Calculated properties

* α-cristobalite SiO2(101) with 4.9 single silanols per nm², reaction O-AsCl2* + H2O → O-AsCl(OH)* + HCl (co-reactant's ligand exchange; following O-H* + AsCl3 → O-AsCl2* + HCl; the grafted As is bonded to one O of the surface), 1.63 nm² cell: rev-vdW-DF2//r²SCAN+rVV10 (remark: not checked against measurements) ΔE$_{ads}$ of the pre-reaction complex (negative when bound) -0.74 eV, reaction energy from separated reactants to separated products 0.29 eV, ΔE from infinitely separated reactants to infinitely separated products for the best of the sites tested 0.07 eV, energy change on going from infinitely separated reactants to surface-bound products, before any desorb -0.06 eV, energy required to desorb the gaseous product 0.34 eV
* β-Si$_3$N$_4$(0001) terminated with 6.0 NH$_2$ and 6.0 NH groups per nm², reaction N-H* + AlHMe2 → N-AlMe2* + H2 (first ligand exchange), 1.50 nm² cell: HSE06-D3(BJ)//r²SCAN+rVV10 (remark: not checked against measurements) ΔE$_{ads}$ of the pre-reaction complex (negative when bound) -1.71 eV, reaction energy from separated reactants to separated products -1.13 eV, ΔE from infinitely separated reactants to infinitely separated products for the best of the sites tested -1.56 eV, energy change on going from infinitely separated reactants to surface-bound products, before any desorb -1.22 eV, energy required to desorb the gaseous product 0.09 eV